Computed values

monoclinic Zr2ZnSi (space group C2), Mo at the Zr position (next to 3 Si and 4 Zn), substitution level 1/14; DFT-PBEsol; electronic density of states near the Fermi level (within about 0.4 eV) 0.635 states/eV per atom
orthorhombic Sc2SbSe (space group Pnma), Sn at the Sb position, substitution level 1/8; DFT-PBEsol; electronic density of states near the Fermi level (within about 0.4 eV) 0.487 states/eV per atom
tetragonal MoNiAu2 (space group P4mm); TM (remark: doubtful: the cell's symmetry or starting geometry may have kept it from a lower structure); electronic density of states near the Fermi level (within about 0.4 eV) 0.699 states/eV per atom
rhombohedral As8Se3 (space group R-3m), Br at the Se position (6-fold site), substitution level 1/12; rev-vdW-DF2; electronic density of states near the Fermi level (within about 0.4 eV) 0.238 states/eV per atom
cubic TiTaCr4 (space group F-43m); r2SCAN+rVV10; electronic density of states near the Fermi level (within about 0.4 eV) 0.656 states/eV per atom
tetragonal TiTa3 (space group P4/mmm), neutral Ta vacancy (next to 4 Ta and 4 Ti), 32-atom supercell; DFT-PBEsol; electronic density of states near the Fermi level (within about 0.4 eV) 1.426 states/eV per atom
tetragonal Zr2NbRh (space group P4/mmm), Ir at the Rh position, substitution level 1/8; DFT-PBEsol; electronic density of states near the Fermi level (within about 0.4 eV) 0.972 states/eV per atom
Ir2RhAl8 (space group Immm); DFT (r2SCAN); electronic density of states near the Fermi level (within about 0.4 eV) 0.242 states/eV per atom